DFT results

fluorine at a Σ3 (112)[1-10] symmetrical tilt grain boundary in face-centered cubic rhodium, solute coverage 1.41 atoms/nm² by r²SCAN (remark: this method missed its lab check) -> segregation energy from its most stable site in bulk Rh (negative if bound) (most stable site) -1.05 eV